Q: What does DD-RSH-CAM give for bromellite (BeO)?
A: The absorption edge at α = 10 μm⁻¹ is 11.84 eV, the reflectivity R(λ = 589 nm) is 5.122 %, the 589 nm refractive index is 1.585, the imaginary part of the refractive index at 589 nm is 0.000, the 193 nm refractive index is 1.648 and the imaginary part of the refractive index at 193 nm is 0.000.
As measured, BeO (P63mc) has a refractive index of 1.719 (hexagonal, 293 K).

Q: What does DFT-HSE06 give for the (100) face of tetragonal LaRuAsO (P4/nmm) (4.1 Å film)?
A: The ionisation energy is 4.31 eV.

Task: estimate the DFT-r2SCAN result for Al substituting for Si (9-fold site) in rhombohedral palladium nickel silicide (PdNi2Si4) (R-3m) (1 in 16).
Answer: cell parameter a 3.670 Å, lattice parameter c 24.52 Å, doped-site bond distance d_avg, averaged over the 9 nearest neighbours 2.693 Å and relative variation of the volume per atom 0.354 %

Task: estimate the DFT-r2SCAN result for V3Mo4 (I4/mmm).
Answer: cell parameter a 3.072 Å, lattice parameter c 21.50 Å, density 8.786 g cm⁻³, mean nearest-neighbour (NN) spacing 2.655 Å and minimum interatomic distance 2.646 Å

Task: estimate the DFT-r2SCAN result for cubic intermetallic TiPdNi4 (F-43m).
Answer: cell parameter a 6.592 Å

Q: What does vdW-DF-C09 give for a neutral Ti vacancy in TiMnO4 (P21/c) (36-atom cell)?
A: The total magnetic moment per cell is 3.947 μ_B and the largest atomic spin magnetic moment is 2.429 μ_B.

Q: What does PET-OMat-S (machine-learned potential) give for monoclinic intermetallic PtPd2Ag6 (C2/m)?
A: The formation enthalpy is -0.04 eV/atom.

Task: estimate the DFT-r2SCAN result for the (010) face of monoclinic magnesium beryllium cadmium telluride (MgBeCd2Te4) (Cm) (11.0 Å film).
Answer: EA 3.36 eV